{"compound": "Ge1 La2 O7 Ti1", "space_group": "Cmc2_1, #36", "method": "PBEsol", "electron band mass [m_0]": 2.83}
{"compound": "Cd1 Pb3 S2 Se2", "space_group": "R-3m, #166", "method": "PBEsol", "electron band mass [m_0]": 0.21}
{"compound": "C16H4Cl4N4", "space_group": "P-1", "system": "+0.5% biaxial strain in the (001) plane", "method": "HSE06+D3(BJ)", "electron band mass [m_0]": 4.14}
{"compound": "BeCd3S2Se2", "space_group": "R3m", "system": "on the lattice of BeZn3S2Se2", "method": "PBEsol", "electron band mass [m_0]": 0.16}
{"compound": "Nb2 Re2 S7 Te1", "space_group": "Pm, #6", "method": "HSE06+D3(BJ)", "electron band mass [m_0]": 0.56}
{"compound": "Rb2KAu3Bi2", "space_group": "R-3m", "method": "MS0", "electron band mass [m_0]": 0.36}
{"compound": "ordered Ta1.5Nb0.5O5", "space_group": "Cm, #8", "system": "at 4 GPa", "method": "r2SCAN", "remark": "doubtful", "electron band mass [m_0]": 0.46}
{"compound": "Mo1 N12 W1 Zr6", "space_group": "Cm, #8", "system": "+1.5% uniaxial strain along [010]", "method": "PBEsol", "electron band mass [m_0]": 0.89}
{"compound": "Li2 Mo1 Se4", "space_group": "Fd-3m, #227", "method": "vdW-DF-C09", "electron band mass [m_0]": 0.38}
{"compound": "C5H3Br2N", "space_group": "Fmm2, #42", "method": "rVV10", "remark": "doubtful", "electron band mass [m_0]": 2.30}
{"compound": "Ba3 O6 Se1", "space_group": "R-3, #148", "method": "PBEsol", "electron band mass [m_0]": 0.60}
{"compound": "Ge1 Mg1 O6 Sc2", "space_group": "R3, #146", "method": "HSE06", "electron band mass [m_0]": 0.69}
{"compound": "C22H8NiO6S12", "space_group": "P2_1/c, #14", "method": "HSE06+D3(BJ)", "remark": "doubtful: the result may have an error that comes from the set-up or the analysis", "electron band mass [m_0]": 1.94}
{"compound": "Ag3 In1 O8 P2", "space_group": "C2/m, #12", "system": "-1.5% biaxial strain in the (001) plane", "method": "LDA", "electron band mass [m_0]": 0.44}
{"compound": "Pb1 S4 Te2 Zn5", "space_group": "R3, #146", "method": "PBEsol+D3(BJ)", "remark": "doubtful", "electron band mass [m_0]": 0.30}
{"compound": "3R-MoS2", "space_group": "R3m, #160", "experiment": "MoS2 (P63/mmc): electron mass = 0.85 m_e (approximate, electron-doped surface layer, density of order 1e13 cm-2, ARPES)", "method": "rev-vdW-DF2", "electron band mass [m_0]": 0.64}
{"compound": "Hf1 Ni2 Si2 Ti1", "space_group": "R3m, #160", "method": "HSE06", "electron band mass [m_0]": 0.56}
{"compound": "S1 Sb4 Se3 Te2", "space_group": "R3m, #160", "system": "-2% biaxial strain in the (0001) plane", "method": "TASK", "electron band mass [m_0]": 0.23}
{"compound": "BiN9", "space_group": "R-3", "method": "HSE06+D3", "electron band mass [m_0]": 1.50}
{"compound": "Se4 Te1 Zr1", "space_group": "C2/m, #12", "system": "-1.5% biaxial strain in the (100) plane", "method": "LDA", "electron band mass [m_0]": 0.10}
{"compound": "Lu2 O7 Ta1 Y1", "space_group": "Cmcm, #63", "method": "PBEsol", "electron band mass [m_0]": 1.09}
{"compound": "Cs4Pb4I3Cl9", "space_group": "Pm", "system": "+1% biaxial strain in the (100) plane", "method": "PBEsol", "electron band mass [m_0]": 0.82}
{"compound": "Sr2NbIrO6", "space_group": "Fm-3m", "method": "PBEsol", "remark": "doubtful", "electron band mass [m_0]": 0.38}
{"compound": "C2H6Hg", "space_group": "P21/c", "method": "vdW-DF2", "electron band mass [m_0]": 0.90}
{"compound": "C2H6N4Se2", "space_group": "P2_1/c, #14", "system": "at 3 GPa", "method": "rVV10", "electron band mass [m_0]": 2.15}
{"compound": "Be1 Te5 Zn4", "space_group": "I-4, #82", "method": "LDA", "electron band mass [m_0]": 0.10}
{"compound": "In5AlP6", "space_group": "Pm", "system": "+1.5% biaxial strain in the (010) plane", "method": "r2SCAN", "electron band mass [m_0]": 0.10}
{"compound": "3R-MoSe2", "space_group": "R3m", "system": "+2% uniaxial strain along [0001], other dimensions held", "experiment": "MoSe2 (P63/mmc): electron mass = 0.8 m_e (monolayer)", "method": "LDA (VWN)", "electron band mass [m_0]": 0.58}
{"compound": "α-Si3N4", "experiment": "Si3N4 (amorphous): electron mass = 0.5 m_e (film, approximate value)", "method": "GLLB-SC", "electron band mass [m_0]": 0.43}
{"compound": "ordered GeS0.5Se0.5", "space_group": "Pmc2_1, #26", "method": "r2SCAN+rVV10", "remark": "doubtful", "electron band mass [m_0]": 0.26}
{"compound": "Ba2GaO3Br", "space_group": "P4/nmm", "system": "at 9 GPa", "method": "r2SCAN", "electron band mass [m_0]": 0.41}
{"compound": "Ge1 S4 Sc2", "space_group": "I-4m2, #119", "method": "PBEsol", "remark": "doubtful: the gap is so narrow that the bands may be inverted", "electron band mass [m_0]": 0.43}